Simulation summary

Mo2SiS6 in Cmm2; r2SCAN+rVV10; bulk modulus 34 GPa
strontium indium sulfide Sr$_2$In$_2$S$_3$ in #199; r2SCAN+rVV10; bulk modulus 39 GPa
mercury zirconium nitride HgZr$_4$N$_3$ in #160; r2SCAN; bulk modulus 188 GPa
Sc2PbC in P63/mmc; r2SCAN; bulk modulus 94 GPa
LiZn2BS4 in I-42m; r2SCAN; bulk modulus 75 GPa
Rb2MgSiTe2Se2 in Fmm2; r2SCAN+rVV10; bulk modulus 23 GPa
GdYGa$_{18}$B$_4$N$_{24}$ in #1; r2SCAN; bulk modulus 199 GPa
Ba2S in P-3m1; r2SCAN; bulk modulus 18 GPa
CoHPO$_3$·H$_2$O in #62; r2SCAN+U+rVV10; bulk modulus 35 GPa
calcium cadmium oxide Ca$_3$CdO$_4$ in #13; r2SCAN; bulk modulus 123 GPa
magnesium molybdenum oxide MgMo$_2$O$_5$ in #63; r2SCAN+U; bulk modulus 167 GPa
thallium bismuth manganese oxide TlBiMn$_2$O$_6$ in #146; r2SCAN+rVV10; bulk modulus 45 GPa
sulvanite (Cu$_3$VS$_4$); r2SCAN; bulk modulus 47 GPa
beryllium zirconium telluride BeZrTe in #164; r2SCAN+rVV10; bulk modulus 52 GPa
InTa$_6$Si$_6$N$_{15}$ in #189; r2SCAN; bulk modulus 128 GPa
Ti3SnC2 MAX phase in P63/mmc; r2SCAN; bulk modulus 170 GPa